Computed values

Crystal & Space group & Functional & Remark & Volume per atom [Å3/atom] \\
\hline
Ta2MoWIr6Co6 & Imm2 & r2SCAN & doubtful: the cells may be in different spin or electronic states, so their differences needn't come from the stated change & 13 \\
Ru3 Ta2 & I4/mmm & MACE-MPA-0 (machine-learned potential) & - & 16 \\
Ca1 Sc1 Se2 & P4/mmm & MACE-MPA-0 (machine-learned potential) & - & 23 \\
TlSe-type InGaSe2 & I4/mcm & r2SCAN & - & 26 \\
Ba2 Mn1 Se6 Ti1 & P-3m1 & PBEsol & not the ground state & 24 \\
Cu2 Li1 S3 Se1 Ta1 & Cm & PBEsol & - & 23 \\
Al6 Cr5 & Immm & PBEsol & not the ground state & 14 \\
Al3 Ga7 & C2/m & r2SCAN+D4 & - & 17 \\
Au3 Bi1 Sn2 & P21/m & r2SCAN & - & 24 \\
W5Mo4 & I4/mmm & PBEsol & - & 16 \\
InGaAlTe3 & Cm & HSE06+D3 & - & 33 \\
Mo1 Nb1 & Fd-3m & r2SCAN & - & 17 \\
Au4 In2 Sb1 & R-3m & PBEsol & - & 21 \\
Hf3 Ni1 O1 & Cmcm & PBEsol & - & 15 \\
Li2 Mg1 S1 Si1 Te3 & Cm & PBEsol & - & 27 \\
Pb2SnSTeSe & Cmcm & PBEsol & - & 29 \\